{"formula": "Ti2NSb", "sg": "P63/mmc", "case": "(10-10) surface, 13.9 Å film", "xc": "GGA-PBEsol", "theoretical band gap Eg [eV]": 0.00}
{"formula": "(010)-oriented CKNSe surface", "sg": "P2_1/c", "case": "slab thickness = 11.2 Å", "xc": "r2SCAN+D3(BJ)-ATM", "specific surface energy [J/m^2]": 0.20}
{"formula": "Au5Ta", "sg": "Amm2", "xc": "HSE06", "near-Fermi-level density of states (DOS, window half-width ≈ 0.4 eV) [states/eV per atom]": 0.404}
{"formula": "(100)-oriented CuNb2 surface", "sg": "I4/mcm", "case": "slab thickness = 12.5 Å", "xc": "HSE06", "remark": "doubtful: it includes the strain energy of another functional's geometry", "specific surface energy [J/m^2]": 2.22}
{"formula": "Ir4Rh5Ni", "sg": "P4/mmm", "case": "(110) surface, 7.6 Å film", "xc": "HSE06", "theoretical band gap Eg [eV]": 0.00}
{"formula": "(110)-oriented ScZn2Zr surface", "sg": "Fm-3m", "case": "slab thickness = 7.0 Å", "xc": "PET-MAD-S 1.6 (machine-learned potential)", "specific surface energy [J/m^2]": 1.61}
{"formula": "(110)-oriented CoMgRhSi surface", "sg": "F-43m", "case": "slab thickness = 8.2 Å", "xc": "r2SCAN+rVV10", "near-Fermi-level density of states (DOS, window half-width ≈ 0.2 eV) [states/eV per atom]": 0.616}
{"formula": "In2La3Zn", "sg": "P4/mmm", "xc": "WC", "mean atomic volume [A^3/atom]": 28.3}